Calculations on an O vacancy with added NH near the interface of amorphous HfO2 on amorphous SiO2 (5.5 Å into the amorphous SiO2 from interface 1) with HISS (remark: one site in one model; not checked against measurements) yield a defect passivation energy versus isolated N2 and H2 molecules, negative if exothermic, E_F at mid-gap of amorphous HfO2 of -1.44 eV and an E_pass for NH3 passivation with H2 evolution, negative if exothermic, E_F = midgap of amorphous HfO2 of -0.21 eV.
With DFT-HSE06, we obtain for a Si dangling bond (backed by two Si and one Ge, a model of the Pb1 centre) with added NH2 near the interface of SiO2 on strained Si0.75Ge0.25(001), lattice-matched in-plane to Si (at a depth of 1.0 Å in the Si0.75Ge0.25 from interface 1) (remark: one site in one model; the site was built around H, so may be tight; a lower structure may be missing; the passivant also bonds to other atoms; its depth differs with its charge; not checked against measurements) a ΔE_pass vs. N2 and H2 molecules, Fermi level at the Si0.75Ge0.25 midgap (exothermic < 0) of -2.18 eV and a defect passivation reaction energy from NH3 evolving 1/2 H2, exothermic negative, E_F at midgap of Si0.75Ge0.25 of -1.07 eV.
Calculations on an As dangling bond (backed by one As, one Ga and one In) with added NH2 near the interface of Al2O3 on As-terminated In0.5Ga0.5As(001) (1.3 Å inside In0.5Ga0.5As from interface 2, where its bottom As-terminated (001) surface meets Al2O3) with DFT-HSE06 (remark: one site in one model; the site was built around H, so may be tight; a lower structure may be missing; the passivant also bonds to other atoms; its depth differs with its charge; not checked against measurements) yield a ΔE_pass vs. N2 and H2 molecules, Fermi level at the In0.5Ga0.5As midgap (exothermic < 0) of -1.00 eV and a defect passivation reaction energy from NH3 evolving 1/2 H2, exothermic negative, E_F at midgap of In0.5Ga0.5As of 0.11 eV.